DFT results

With r2SCAN, we obtain for cubic calcium hafnate (remark: doubtful) a harmonic average of the effective mass of holes over crystal directions of 1.260 m_0. Calculations on ZrCrN2 in P-6m2 (on the lattice of ZrWN2) with PBE yield a net magnetic moment μ of 0.76 Bohr magnetons per atom.